{"compound": "monoclinic zirconium(IV) oxide", "system": "point defect S_O, charge +3, spin 1/2, on the O site with 3 Zr at a mean 2.09 Å, about C1 symmetry, nucleus: Zr with 7 O at 2.02 to 2.38 Å, 3.46 Å from the atom with the most spin", "method": "HSE06", "remark": "this charge is never the stable one; the isotropic part is numerically unsure by about 3 MHz; the isotropic part lacks core polarization", "zirconium-91 principal hyperfine coupling (smallest in magnitude) [MHz]": -3.82, "zirconium-91 principal hyperfine coupling (intermediate in magnitude) [MHz]": -4.33, "A(⁹¹Zr) principal value (largest in magnitude) [MHz]": -9.39}